Calculated properties

[ωB97X-D3(BJ)] reactant complex of the gas-phase reaction HfCpCl3 + Si(OH)2(OSiH3)2 → Hf(OSi(OH)(OSiH3)2)Cl3 + CpH, singlet; second reactant: a molecular model of a geminal silanol; surface modeled: silica: Hf-C internuclear distance for the bond broken in going from reactants to products = 2.46 Å, Mayer bond order of the Hf–C bond broken in the reaction = 1.93, H-O internuclear distance for the bond broken in going from reactants to products = 0.97 Å, Mayer bond order of the H–O bond broken in the reaction = 0.87, hafnium–oxygen distance for the bond that the reaction forms = 2.29 Å, bond order (Mayer) of the Hf–O bond formed on going from reactants to products = 0.38
[LDA on r2SCAN+rVV10 geometries] theta-Al₂O₃ (100) slab model (space group C2/m, 6 cation layers, no substrate), hkl for a 11.8 × 2.9 × 5.6 Å cell, 2×1 in-plane cell, +3 H₂O per face per 33 Å² (remark: the same calculation in r2SCAN+rVV10 missed its lab check): surface energy γ (mean of both faces, relative to the crystal and free H2O at 0 K) = -0.7 J/m^2, E_ads per H₂O on the clean slab (negative if exothermic) = -1.104 eV
[HISS] interstitial Cl in amorphous InGaZnO4 of low density (5.53 g/cm³), Fermi level at the conduction band minimum, against ½Cl2 (remark: a learned potential made the glass; not checked against measurements): site-to-site variation (standard deviation) of ΔHf for the defect with charge -1 = 0.29 eV
[r²SCAN] Mo in Im-3m, H-N pair (interstitial H and interstitial N), 108-site supercell, 2.50 Å apart, sharing 2 host neighbours, H beside 4 Mo, N beside 6 Mo (remark: not checked against measurements; the interaction reaches far, so further shells and periodic images may matter): binding energy (positive for attraction) = 0.010 eV
[B2GP-PLYP-D3(BJ)//ωB97X-D3(BJ)] the gas-phase dissociative electron attachment e⁻ + La(SMe)3 → La(SMe)2 + SMe⁻ (remark: not checked against measurements): 0 K thermochemical limit for the reaction = 2.17 eV
[r²SCAN] an O vacancy in a stack of amorphous SiO2 between TaN(001) electrodes with 4.0 more O per nm², 3.9 Å from the electrode's outer plane at interface 2, in the amorphous SiO2, at a site bonded to 2 Si, 8.0×10¹³ per cm² (remark: one site in one model; not checked against measurements): E_form (EF = electrode Fermi level, μ referenced to molecular O₂) = 4.57 eV, energy change on moving this site's O atom to the closer interface (negative if energetically favorable) = 0.83 eV
[ωB97M-V without VV10//ωB97X-D3(BJ)] gaseous ICl, name: iodine monochloride (remark: not checked against measurements): mean static electronic polarisability = 7.30 Å^3
[optB88-vdW//r2SCAN+rVV10] amorphous HfO₂ surface bearing 6.7 OH groups per nm², reaction Hf(NEtMe)4 → HfC12H32N4(H)* (in which the surface's O-H bond parts, with what it took from the surface in brackets; Hf(NEtMe)4 = tetrakis(ethylmethylamido)hafnium) at a full inhibitor layer of bis(dimethylamino)dimethylsilane (bound by SiMe2(NMe2)2 + H* → SiC4H12N* + C2H7N; 1.7 per nm²), less one molecule per cell,, 1.19 nm² of surface per supercell (remark: not checked against measurements; crowded by its periodic images; one patch of a glass that a learned potential made): ΔE‡ (from the adsorbed state) = 0.08 eV
[transition-state theory on optB88-vdW//r2SCAN+rVV10] bare ruthenium(0001), reaction Ru(dmbd)(CO)3 → C9H9O3Ru* + H* (by C-H scission; Ru(dmbd)(CO)3 = tricarbonyl(2,3-dimethylbutadiene)ruthenium) at a full inhibitor layer of acetic acid (bound by AcOH → C2H3O2* + ½ H2; 7.6 per nm²), less one molecule per cell,, supercell area 1.57 nm², p_gas = 10 Pa (remark: not checked against measurements; a product has no bond to the surface, and might desorb; with estimated vibrations): log10(k_−1/s⁻¹) for the reverse step at 250 °C = 2.6
[HSE06] regular Zn–O bond near the interface between amorphous InGaZn₄O₇ and amorphous HfO₂ on top of it, 0.2 Å into the amorphous HfO2 from interface 1, total charge 0, reaction: among the atoms of Zn-O + H2O, a step that breaks O-Hf and O-H and forms Ga-O, Zn-O, Zn-O, O-Hf and O-H (remark: one path at one site in one model; an end point may not be fully relaxed; not checked against measurements): initial-state energy relative to the isolated neutral site and gas-phase H₂O = 0.05 eV
[ωB97M-V/SMD//B3LYP-D4 with 12 explicit outer waters] [Co(C₂H₈N₂)(H₂O)₄]²⁺(aq), octahedral, quartet, ligand bound by 2 amine N; ligand, in any protonation state: ethylenediamine: total IAO charge on the outer water molecules = 0.43 e
[HSE06 (relaxed in HSE06)] fluorine interstitial (F_i) in amorphous In₂O₃, site of a twofold-coordinated fluoride anion at charge -1, F–In distances of 2.11 and 2.28 Å, Fermi energy at the conduction band edge, with respect to ½F₂ (remark: a learned potential made the glass; not checked against measurements; one site in one model): E_form, charge state -1 = -2.32 eV
[LAK on r2SCAN geometries] amorphous indium gallium zinc oxide with an atomic ratio of In:Ga:Zn = 3:2:1, O atom (bonded to 1 In and 2 Ga; 2.70 Å from the defect) at an O vacancy (charge 0; the missing O was bonded to 2 In and 2 Ga; nearest metals In at 1.9 Å, Ga at 2.2 Å, In at 2.3 Å, Ga at 2.4 Å and In at 2.9 Å) (remark: such values missed their lab check; a learned potential made the glass; the sign means little, as η is near 1): ¹⁷O quadrupole coupling constant (C_Q) = -4.59 MHz
[r²SCAN] amorphous indium gallium zinc oxide with an atomic ratio of In:Ga:Zn = 5:1:6, H atom (neighbours In at 1.80 Å (which has 4 O), Zn at 1.90 Å (4 O); nearest O at 2.42 and 2.49 Å) at an O vacancy holding one H (charge +1; as H on metal; the missing O was bonded to 2 In and 2 Zn; nearest metals Zn at 2.0 Å, In at 2.3 Å, Zn at 2.4 Å, In at 2.5 Å and Zn at 2.9 Å) (remark: such values missed their lab check, which had only other elements; a learned potential made the glass): ²H quadrupolar coupling constant (C_Q) = 0.045 MHz, quadrupole asymmetry parameter η = 0.52
[r2SCAN+rVV10] vitreous Y₂O₃, reaction Y-O + H2O → Y-OH + H-O of one molecule with one Y-O bond, at one 3.91 Å bond picked for a low transition state, with the attacked Y bonded to 5 O, and the leaving O to 3 Y at angles of 81°, 89° and 136° to the bond, before the molecule comes (remark: a learned potential made the glass): net atomic charge on the attacked Y (Bader) = 2.15 e, Bader charge on the leaving O atom = -1.44 e
[r2SCAN-D4//ωB97X-D3(BJ)] InH⁻ formation by electron attachment to gas-phase InH₂ with loss of a neutral hydrogen atom (remark: not checked against measurements): 0 K thermochemical limit for the reaction = 1.10 eV